DFT results

Crystal; Symmetry; Case; Theory; κ_L,c(300 K) from DFT (r2SCAN) + phonon BTE [W m⁻¹ K⁻¹]
cesium mercury gallium selenide CsHgGaSe3; C2/c; temperature: 300; r2SCAN; 0.27